Simulation summary

Pb2WO5 (C2/m) by DFT-r2SCAN -> V/N 17.6 A^3/atom